DFT results

When BaCa$_{2}$Ag$_{2}$Ga$_{2}$ (R-3m) is calculated with DFT-PBEsol, the ΔE$_{f}$ is -0.33 eV/atom.

When Ba$_{3}$Be$_{3}$As$_{2}$PH$_{3}$ (R3) (+1.6% biaxial strain parallel to (10-10)) is calculated with DFT-HSE06, the calculated direct gap E$_{g}$,dir is 2.644 eV, the strain energy is 3.466 meV per atom and the avg. in-plane stress (+ = tension) is 1.944 GPa.

When gallia (Ga$_{2}$O$_{3}$) (Pbca) is calculated with DFT-HSE06, the calculated bandgap energy is 4.42 eV. As measured, Ga2O3 (β, C2/m) has a band gap of 4.85 eV.

We ran DFT-PBEsol on Ti$_{5}$NbC$_{3}$ (P31m) and found that its ΔE$_{f}$ is -0.65 eV/atom.

We ran DFT-PBEsol on InGaSb2 (P3m1) (remark: without LO-TO splitting) and found that its highest optical phonon frequency at Γ is 205 1/cm.

When Ti$_{4}$Co$_{3}$Ni (Amm2) is calculated with HSE12s, the D(E) averaged from about 0.2 eV below to about 0.2 eV above E$_{F}$ is 0.469 states/eV per atom.

When BaScAgTe$_{3}$ (Cmcm) is calculated with rVV10 (remark: doubtful: the gap is so narrow that the bands may be inverted), the harmonic mean of the directional hole effective masses is 0.244 m0.

We ran ωB97X on Rb2CuCrCl6 (P-3m1) (spins up-up-down) and found that its maximum local spin moment is 2.898 μ_B and its magnetic energy difference ΔE vs. the FM-start calculation is 0.250 meV per Cr atom.